| crystal | space group | functional | density of states within about 0.2 eV of the Fermi level [states/eV per atom] |
|---|---|---|---|
| ZrNb2C2 | Immm | HSE06 | 0.249 |